DFT results

We ran PBEsol+D3 on a freestanding sheet of InGaSe$_2$ and found that its calculated band gap is 1.77 eV.